Computed values

rhombohedral WS$_2$, 2D sheet, 2 layers thick by PBE+D3(BJ) (remark: doubtful) -> electron affinity 3.91 eV
WHfO$_4$ in Cmmm, (010) facet, 10.4-Å-thick slab by r²SCAN -> work function 3.03 eV
L11 CuNi in R$\bar{3}$m, (10$\bar{1}$0) facet, 6.4-Å-thick slab by DFT-LDA (remark: doubtful: it includes the strain energy of another functional's geometry) -> surface energy 2.57 J/m2
VZr$_2$N$_3$ in P$\bar{3}$m1, (10$\bar{1}$0) facet, 8.1-Å-thick slab by PET-OMAD-S (machine-learned potential) -> surface energy 2.48 J/m2
CrNaSe$_2$ in R$\bar{3}$m, (11$\bar{2}$0) facet, 5.7-Å-thick slab by DFT-LDA -> work function 4.18 eV
zinc-blende GeC, B dopant on a C site, 1 of 16 replaced by r²SCAN -> calculated widest gap near the Fermi level 1.670 eV, calculated gap between filled and empty levels 0.000 eV
MoGeSi in I4mm, (110) surface, 4.6 Å film by GGA-PBEsol -> work function 4.23 eV
ordered WS$_{1.5}$Se$_{0.5}$ in Cm, 2D sheet, number of layers: 1 by GGA-PBEsol (remark: doubtful) -> ionization energy 5.56 eV